With r²SCAN ΔSCF on r²SCAN+rVV10 geometries, we obtain for a surface Ga atom (bonded to 5 O, and to O of the adsorbate; 1.8 Å below the adsorbate-free surface's top heavy atom) beside the adsorbed product of the step O-GaMe2* + H2O → O-GaMe(OH)* + CH4 (earlier: GaMe3 binds at O-H and loses Me as CH4) on hydroxylated β-Ga2O3(010) surface with 5.8 terminal and 5.8 bridging OH groups per nm² (areal coverage of 0.73 per square nanometer) (remark: its lab check passed, but had no case like this; its calibration, in a metal, may not carry over; the product may have lower forms) a BE(Ga 2p3/2) relative to E_vac of the surface prior to adsorption (single-line experimental calibration) of 1122.29 eV.

Calculations on a surface Ga atom (bonded to 3 N, and to N of the adsorbate; level with the adsorbate-free surface's top heavy atom; Ga-N 1.86 to 1.96 Å, Ga-adsorbate N 2.01 Å) beside intact adsorbed Sn(NMe2)4 on bare GaN(10-10) (coverage 1.01 per nm²) with HSE06 ΔSCF on r²SCAN+rVV10 geometries (remark: its lab check passed, but had no case like this; its calibration, in a metal, may not carry over) yield a BE(Ga 2p3/2) relative to E_vac of the surface prior to adsorption (single-line experimental calibration) of 1121.53 eV.

Calculations on a surface Ga atom (bonded to 3 As, and to As of the adsorbate; 0.6 Å below the adsorbate-free surface's top heavy atom) beside intact adsorbed AsH3 on bare In0.5Ga0.5As(110) (coverage 0.69 per nm²) with r²SCAN ΔSCF on r²SCAN+rVV10 geometries (remark: its lab check passed, but had no case like this; the alloy is an ordered stand-in; its calibration, in a metal, may not carry over) yield a BE(Ga 2p3/2) relative to E_vac of the surface prior to adsorption (single-line experimental calibration) of 1121.90 eV.